zinc aluminate spinel, point defect Ni$_\text{Al}$, on 1 of 16 sublattice sites by GGA-PBEsol -> total magnetic moment per cell 1 Bohr magnetons, maximum local spin moment 0.743 Bohr magnetons
tetragonal W$_{5}$V$_{3}$ (P4/mmm), (110) slab, 4.4 Å thick by HISS (remark: doubtful: it includes the strain energy of another functional's geometry) -> surface energy γ 3.74 J m-2
Y$_{2}$GeCl$_{2}$, neutral point defect Vac$_\text{Y}$ in a sheet, 45-atom simulation cell by vdW-DF3-opt1 (remark: doubtful) -> workfunction 4.54 eV
Ir2Ni3Cu3Al8 (P4mm), Zn substituting for Cu (next to 8 Al, 1 Cu and 5 Ir), 1 in 6 by r2SCAN meta-GGA -> electronic DOS in a window of about ±0.4 eV centered on the Fermi energy 0.324 states/eV per atom
tetragonal TlHg$_{2}$LiS$_{4}$ (I$\bar{4}$2m) by DD-r2SCANH -> calculated largest gap near E$_{F}$ 1.471 eV, calculated energy of the lowest unoccupied state relative to the highest occupied state 1.471 eV
orthorhombic SrAs (Immm), neutral point defect Vac$_\text{As}$, 32-atom simulation cell by PBE0 (remark: doubtful) -> calculated largest gap near E$_{F}$ 0.721 eV, calculated energy of the lowest unoccupied state relative to the highest occupied state 0.721 eV, total magnetic moment per cell 1 Bohr magnetons
Rb2PdF3Br (Amm2) by SevenNet-0 (machine-learned potential) -> bulk modulus B$_{0}$ 17 GPa
Be12Pd (I4/mmm), neutral H interstitial, 52-atom cell by GGA-PBEsol -> electronic DOS in a window of about ±0.4 eV centered on the Fermi energy 0.154 states/eV per atom
cubic cobalt indate (Fd$\bar{3}$m), neutral point defect Vac$_\text{In}$, 28-atom simulation cell by r2SCAN meta-GGA -> average outward displacement of the defect's nearest neighbors 0.188 Å, largest displacement of a host atom 0.214 Å
monoclinic Al$_{3}$Ga$_{5}$P$_{2}$As$_{6}$ (Pm), neutral point defect P$_\text{Al}$ (site 3 of 3), 32-atom simulation cell by HSE06 hybrid DFT (remark: doubtful) -> calculated largest gap near E$_{F}$ 0.237 eV
trigonal AlCu$_{2}$Ni$_{3}$ (P$\bar{3}$m1), (0001) slab, 18.5 Å thick by r2SCAN meta-GGA -> workfunction 4.96 eV
orthorhombic Al$_{3}$Cu$_{2}$NiIr$_{2}$ (Cmm2) by r2SCAN meta-GGA -> cell parameter a 5.199 Å, unit-cell edge length b 7.611 Å, c 5.231 Å